Calculated properties

Formula  Space group  Case  Theory  Theoretical electronic band gap [eV]
In₈AsPSb₆  Imm2  -  r2SCAN  0.00
ScInN₂  I4₁/amd  (001) surface, d_slab = 4.5 Å  optB86b-vdW  0.00